Formula; Space group; Case; Theory; Remark; Oxygen 1s core-electron binding energy minus its value at the same site in the defect-free lattice [eV]; O 1s core-level shift with respect to the site-averaged pristine bulk value [eV]
InGaZnO4; P2/m; Al at the Zn position adjacent to a Zn-site vacancy (Al_Zn–V_Zn), Ga and Zn ordered in rows, charge -1, atom: O with 1 Al at 1.82 Å and 2 Ga at 1.93 to 1.94 Å, 1.8 Å from the defect; HSE06 ΔSCF on r²SCAN geometries; such values missed their lab check; -0.35; -0.08